Simulation summary

amorphous Al2O3 with 7.2 OH per nm², reaction C3H9OSi* + H2 → C3H10OSi + H* at a full inhibitor layer of (dimethylamino)trimethylsilane (bound by SiMe3(NMe2) + H* → SiC3H9* + C2H7N; 2.7 per nm²), 1.11 nm² cell, gas at 10 Pa
functional: transition-state theory on HSE06-D3(BJ)//r2SCAN+rVV10
remark: r2SCAN+rVV10 missed its lab check on layers' densities and losses; one patch of a glass that a learned potential made; the slab has a lower form
log10 of the net rate per site in s⁻¹, ignoring competing reactions (150 °C): -20.1
log10 of the net rate per site in s⁻¹, ignoring competing reactions (250 °C): -15.8
log10 of the net rate per site in s⁻¹, ignoring competing reactions (350 °C): -12.8
log10 of the net rate per site in s⁻¹, ignoring competing reactions (450 °C): -10.7

pristine Mo(110), reaction MoO2Cl2 → MoOCl2* + O* at a full inhibitor layer of butylphosphonic acid (bound by BuPO3H2 → PC4H10O3* + ½ H2; 5.9 per nm²), lateral cell area 1.54 nm², under 10 Pa of gas
functional: transition-state theory on r2SCAN+rVV10
remark: not checked against measurements; a structure isn't fully relaxed; from a constrained structure, not a true saddle; its electronic state is in doubt; the adsorbed precursor is ionized, so this holds only at about one per cell; the final products' energy is unknown; the inhibitors move aside, over an unknown barrier; with estimated vibrations
log10 of the net rate per site in s⁻¹, ignoring competing reactions (250 °C): -44.6
log10 of the net rate per site in s⁻¹, ignoring competing reactions (400 °C): -34.9
log10 of the net rate per site in s⁻¹, ignoring competing reactions (550 °C): -28.7

bare Cu(111), reaction [C2F3O2]* + HfCp(NMe2)3 → NMe2* + [C2F3O2]Hf(C5H5)(NMe2)2* (HfCp(NMe2)3 = (cyclopentadienyl)tris(dimethylamido)hafnium) at a full inhibitor layer of CF3COOH (bound by CF3COOH → C2O2F3* + ½ H2; 6.1 per nm²), less one molecule per cell,, 1.48 nm² cell, gas at 10 Pa
functional: transition-state theory on rev-vdW-DF2//r2SCAN+rVV10
remark: not checked against measurements; from a constrained structure, not a true saddle; the adsorbed precursor is ionized, so this holds only at about one per cell; with estimated vibrations
log10 of the net rate per site in s⁻¹, ignoring competing reactions (150 °C): -16.8
log10 of the net rate per site in s⁻¹, ignoring competing reactions (250 °C): -14.1
log10 of the net rate per site in s⁻¹, ignoring competing reactions (350 °C): -12.2

pristine W(110), reaction Ru(tmm)(CO)3 → C7H5O3Ru* + H* (by C-H scission; Ru(tmm)(CO)3 = tricarbonyl(trimethylenemethane)ruthenium) at a full inhibitor layer of ethanol (bound by EtOH → C2H5O* + ½ H2; 6.7 per nm²), less one molecule per cell,, lateral cell area 1.48 nm², under 10 Pa of gas
functional: transition-state theory on r2SCAN+rVV10
remark: not checked against measurements; assumes that the H is carried off; other bonds change too; the inhibitors move aside, over an unknown barrier; the reference layer relaxed to a lower form; with estimated vibrations
log10 of the net rate per site in s⁻¹, ignoring competing reactions (150 °C): -3.7
log10 of the net rate per site in s⁻¹, ignoring competing reactions (250 °C): -3.6
log10 of the net rate per site in s⁻¹, ignoring competing reactions (350 °C): -3.5

dried a-SiO2 with strained, exposed Si sites and 1.4 free OH/nm², reaction SnCl4 → SnCl3* + Cl* (opening one of the surface's Si-O bonds), lateral cell area 1.45 nm², under 10 Pa of gas
functional: transition-state theory on HSE06-D3(BJ)//r2SCAN+rVV10
remark: r2SCAN+rVV10 missed its lab check on sticking probabilities; an unconfirmed saddle; one patch of a glass that a learned potential made; the slab has a lower form; with estimated vibrations
log10 of the net rate per site in s⁻¹, ignoring competing reactions (150 °C): 2.5
log10 of the net rate per site in s⁻¹, ignoring competing reactions (250 °C): 2.0
log10 of the net rate per site in s⁻¹, ignoring competing reactions (350 °C): 1.8
log10 of the net rate per site in s⁻¹, ignoring competing reactions (450 °C): 1.6

bare Ru(0001), reaction HfCp(NMe2)3 → C11H22HfN3* + H* (by C-H scission; HfCp(NMe2)3 = (cyclopentadienyl)tris(dimethylamido)hafnium) at a full inhibitor layer of iodoethane (bound by EtI → C2H4* + I* + ½ H2; 2.5 per nm²), less one molecule per cell,, 1.57 nm² cell, gas at 10 Pa
functional: transition-state theory on rev-vdW-DF2//r2SCAN+rVV10
remark: not checked against measurements; assumes that the H is carried off; with estimated vibrations
log10 of the net rate per site in s⁻¹, ignoring competing reactions (150 °C): 1.7
log10 of the net rate per site in s⁻¹, ignoring competing reactions (250 °C): 2.2
log10 of the net rate per site in s⁻¹, ignoring competing reactions (350 °C): 0.8

amorphous Si3N4 surface with 4.3 NH2 nm⁻² and 4.3 NH nm⁻², reaction [C5H7O2]* + Ru(chd)(CO)3 → [C5H7O2]Ru(chd)(CO)2* + CO (Ru(chd)(CO)3 = tricarbonyl(1,3-cyclohexadiene)ruthenium) at a full inhibitor layer of acetylacetone (enol) (bound by Hacac + NH2* → C5H7O2* + NH3; 3.4 per nm²), less one molecule per cell,, lateral cell area 1.16 nm², under 10 Pa of gas
functional: transition-state theory on rev-vdW-DF2//r2SCAN+rVV10
remark: not checked against measurements; a lower path may exist; from a constrained structure, not a true saddle; its edge-sharing tetrahedra may be unusually reactive; one patch of a glass that a learned potential made; the separated products may be too high; the slab has a lower form; with estimated vibrations
log10 of the net rate per site in s⁻¹, ignoring competing reactions (150 °C): -15.7
log10 of the net rate per site in s⁻¹, ignoring competing reactions (250 °C): -12.9
log10 of the net rate per site in s⁻¹, ignoring competing reactions (350 °C): -10.9

amorphous HfO2 with 6.7 OH per nm², reaction O-H* + Zr(NMe2)4 → O-Zr(NMe2)3* + HNMe2 (Zr(NMe2)4 = tetrakis(dimethylamido)zirconium), 1.19 nm² cell, gas at 10 Pa
functional: transition-state theory on ωB97M-V//r2SCAN+rVV10
remark: r2SCAN+rVV10 missed its lab check on sticking probabilities; an upper limit; no saddle was found; one patch of a glass that a learned potential made; with estimated vibrations
log10 of the net rate per site in s⁻¹, ignoring competing reactions (150 °C): 4.2
log10 of the net rate per site in s⁻¹, ignoring competing reactions (250 °C): 4.1
log10 of the net rate per site in s⁻¹, ignoring competing reactions (350 °C): 4.1
log10 of the net rate per site in s⁻¹, ignoring competing reactions (450 °C): 4.0

clean (100)-oriented TiN surface, reaction [Cl]* + Ru(EtCp)2 → EtCp* + [Cl]Ru(EtCp) (Ru(EtCp)2 = bis(ethylcyclopentadienyl)ruthenium) at a full inhibitor layer of dichlorodimethylsilane (bound by SiMe2Cl2 → SiC2H6Cl* + Cl*; 1.7 per nm²), less one molecule per cell,, lateral cell area 1.78 nm², under 10 Pa of gas
functional: transition-state theory on r2SCAN+rVV10
remark: not checked against measurements; with estimated vibrations
log10 of the net rate per site in s⁻¹, ignoring competing reactions (150 °C): -30.6
log10 of the net rate per site in s⁻¹, ignoring competing reactions (250 °C): -23.2
log10 of the net rate per site in s⁻¹, ignoring competing reactions (350 °C): -19.1